Crystal & Space group & Method & Remark & Result \\
\hline
Ba$_{3}$Bi$_{2}$TeO$_{9}$ & C2, no. 5 & HSE06 with spin-orbit coupling & - & energy gap E$_{g}$ from the HSE06 hybrid functional with spin–orbit interaction 1.76 eV; HSE06 spin splitting at the valence band maximum 87 meV; Rashba parameter at the valence band maximum (HSE06) 0.30 eV Å; proportion of spin along one axis at the top of the valence band (HSE06 functional) 69 %; HSE06-calculated overall uniaxial share of spin polarisation at the valence band edge 69 %; CBM spin splitting (HSE06) 10 meV \\
Cs3Rb2Br2Cl3 & I4/mmm & DD-r2SCANH with spin-orbit coupling & - & DD-r²SCANH direct–fundamental gap difference E$_{g}$,dir − E$_{g}$ 0.00 eV \\
Ba$_{3}$Sc$_{4}$O$_{9}$ & R-3m, no. 166 & r2SCAN & - & theoretical direct gap E$_{g}$^dir 4.21 eV \\
Rb$_{2}$BaCrI$_{6}$ & P-1, no. 2 & r2SCAN+rVV10 & the magnetic order is undecided & max. atomic moment 3.70 Bohr magnetons; volume magnetization μ$_{0M}$ 0.00 T; ferromagnetic stabilization energy relative to the lowest competing magnetic order 0.0 meV per magnetic atom \\